Computed values

Calculations on the (310) surface plane of Ge3N4 (I-43d, No. 220) with DFT-r2SCAN yield an E_surf of 2.31 J/m^2. Calculations on the (110) surface of PbCrO4 (P21/c) (no spin) with r2SCAN+rVV10 yield an E_surf of 0.40 J/m^2. Calculations on the (11-20) surface of LiCuMnSe2 (P3m1) with DFT-r2SCAN yield an E_surf of 0.53 J/m^2. With DFT-r2SCAN, we obtain for the (112) surface plane of TiLa3LiO7 (P21, No. 4) an E_surf of 1.01 J/m^2. With r2SCAN+rVV10, we obtain for the (101) surface plane of Re3AuSe4 (P-1, No. 2) an E_surf of 0.47 J/m^2. With DFT-r2SCAN, we obtain for the (0001) surface plane of Fe6TaTi (R-3m, No. 166) an E_surf of 2.17 J/m^2. With DFT-r2SCAN, we obtain for the (101) surface plane of AlCo6Si (P4/mmm, No. 123) an E_surf of 2.46 J/m^2. With DFT-r2SCAN, we obtain for the (100) surface plane of KSbF6 (Fm-3m, No. 225) an E_surf of 0.09 J/m^2. Calculations on the (20-21) surface plane of Cr3Ti3Ge2Si (P-62m, No. 189) with DFT-r2SCAN yield an E_surf of 2.09 J/m^2. Calculations on the (21-1) surface of Cs2CdSe3 (Cc) with r2SCAN+rVV10 yield an E_surf of 0.29 J/m^2. Calculations on the (0001) surface plane of SnNi9 (P-3m1, No. 164) with DFT-r2SCAN yield an E_surf of 1.10 J/m^2. Calculations on the (0001) surface plane of BiGeTe3 (R3m, No. 160) with r2SCAN+rVV10 yield an E_surf of 0.19 J/m^2.